We ran r2SCAN meta-GGA on monoclinic Sr2CuP2O8 (001) (space group C2/m, monoclinic) (O-terminated, with O and Sr beneath) and found that its directionally averaged tensile surface stress is 0.9 N/m.
We ran r2SCAN meta-GGA on a (10-10)-oriented surface of hexagonal Sm2Zn6Ge3 (samarium zinc germanide) (space group P-62m, hexagonal) (Ge-terminated, with Sm beneath) and found that its directionally averaged tensile surface stress is -0.1 N/m.
When the (010) surface of Bi4Ti3O12 (space group Pc) (ending in 2 O over 2 O and O) is calculated with r2SCAN meta-GGA, the directionally averaged tensile surface stress is 0.1 N/m.
We ran r2SCAN meta-GGA on the (010) surface of Ta5B6 (space group Cmmm) (ending in B over Ta, Ta, B and B) and found that its directionally averaged tensile surface stress is 4.1 N/m.
We ran r2SCAN meta-GGA on the (110) surface of Mn3InC (space group Pm-3m) (ending in half a plane of Mn over MnInC) and found that its directionally averaged tensile surface stress is 1.1 N/m.
We ran r2SCAN meta-GGA on orthorhombic Ba-Ca-Au compound BaCaAu3 (001) (space group Cmcm, orthorhombic) (BaCaAu3-terminated, with BaCaAu3 beneath) and found that its directionally averaged tensile surface stress is 0.6 N/m.
We ran r2SCAN meta-GGA on orthorhombic Ho-Ni-Sn compound Ho6Ni2Sn (100) (space group Immm, orthorhombic) (Ho-terminated, with Ho and Ho2Ni2Sn beneath) and found that its directionally averaged tensile surface stress is 0.1 N/m.
When a (001)-oriented surface of monoclinic Ba2Sb3 (barium antimonide) (space group P21/c, monoclinic) (terminated by half a plane of Ba, with half a plane of Ba and Sb beneath) is calculated with r2SCAN+rVV10, the directionally averaged tensile surface stress is -0.1 N/m.